Calculated properties

r2SCAN gives Li$_8$LaC in C2/m (treated as non-magnetic) a crystal density of 1.61 g/cm^3, a cohesive energy of the solid of 2.44 eV per atom and a DOS at the Fermi level of 0.478 per eV per atom.
r2SCAN predicts that Li$_2$MnGeO$_4$ in Pc has a crystal density of 3.81 g/cm^3 and a cohesive energy of the solid of 4.79 eV per atom.
r2SCAN predicts that IrS2 in Pnnm has a crystal density of 8.52 g/cm^3, a ΔE vs. competing phases of 108 meV/atom, a cohesive energy of the solid of 4.76 eV per atom and a DOS at the Fermi level of 0.56 per eV per atom. In the lab, IrS2 (Pnma) shows a density of 8.43 g/cm³ (298 K) and a cohesive energy of 4.77 eV per atom.
r2SCAN gives Sr$_3$Rh$_2$Si$_3$O$_{12}$ in Ia$\bar{3}$d a magnetic moment of 0.00 μ_B/atom.
r2SCAN+U predicts that NaLiFeO3 in Fdd2 has a calculated lowest direct bandgap of 1.62 eV.
r2SCAN+U predicts that CrGeSbO$_6$ in P4$_2$nm has a maximum on-site magnetic moment of 2.43 Bohr magnetons, a magnetization of 0.00 T and an E(lowest non-FM order) − E(FM) of -2 meV per magnetic atom.
r2SCAN gives ZnPt(CN)$_2$ in I4/mmm a crystal density of 5.79 g/cm^3, a ΔE vs. competing phases of 436 meV/atom and a cohesive energy of the solid of 5.11 eV per atom.
an optimally tuned hybrid (PBE-based) predicts that α-V$_2$O$_5$ in Pmmn has a calculated optimally tuned hybrid-functional separation between the lowest direct gap and the fundamental gap of 0.36 eV, an optimally tuned short-range exact-exchange fraction of 19.0 % and a spread Ω of the Wannier function used in the optimal tuning of 1.07 Å².
r2SCAN+U gives RbCoO$_2$ in Pna2$_1$ a crystal density of 4.44 g/cm^3 and a ΔE vs. competing phases of 7 meV/atom. When RbCoO2 (orthorhombic, Pbca) is measured, the density is 4.46 g/cm³ (powder, directly measured, not X-ray density).
r2SCAN+rVV10 predicts that CuGaI2 in I4/mcm has an E$_{form}$ of -0.19 eV per atom.
r2SCAN gives Li$_3$YSb$_2$ in P$\bar{3}$m1 (treated as non-magnetic) a crystal density of 4.58 g/cm^3 and a cohesive energy of the solid of 3.30 eV per atom.
r2SCAN gives Pr3MnBi5 in P63/mcm (remark: 4f moments left out) a magnetic moment of 0.43 μ_B/atom.
r2SCAN+rVV10 gives Hf$_5$Sn$_2$Te$_2$S$_{10}$ in C2/m a volume per atom of 25.0 Å^3/atom.
r2SCAN+rVV10 gives Cs$_3$Si$_2$Cl$_{11}$ in P$\bar{4}$2m a volume per atom of 32.6 Å^3/atom.
r2SCAN predicts that MgCoH3 in Pnma has a crystal density of 3.97 g/cm^3, a ΔE vs. competing phases of 42 meV/atom and a cohesive energy of the solid of 2.90 eV per atom.
PBE predicts that Ti$_3$SbH$_2$ in P4$_2$/mmc has a magnetic moment of 0.00 μ_B/atom.